Within r2SCAN with HSE06 band edges, a-SiO₂ with a HfNb metal gate (remark: a learned potential made the glass; doubtful) is found to have a Schottky barrier to the valence band of 5.49 eV.